Computed values

PtFeCo (I4mm, No. 107) by PBE => mean Fermi velocity 3.356 10⁵ m/s, spin polarisation near the Fermi level -58.16 %, largest spin moment on one atom 2.839 μB, Drude plasma energy (mean over directions) 5.776 eV, Drude plasma energy (in the basal plane) 6.109 eV, Drude plasma energy (along c) 5.043 eV
LaRu3Si2 (P6/mmm), +2% biaxial strain in the (10-10) plane, other dimensions held by PET-OMat-S (machine-learned potential) => energy relative to the unstrained cell 15.86 meV/atom, mean in-plane stress, positive in tension 7.096 GPa